Formula, Method, Remark, 0 K thermochemical limit for the reaction [eV]
loss of O⁻ from GaOF on gas-phase electron attachment to leave neutral GaF, CCSD(T)//ωB97X-D3(BJ), not checked against measurements, 1.50
the gas-phase ion-pair formation e⁻ + GaF3 → GaF2⁺ + F⁻ + e⁻, PBE0-D3(BJ)//ωB97X-D3(BJ), not checked against measurements, 11.03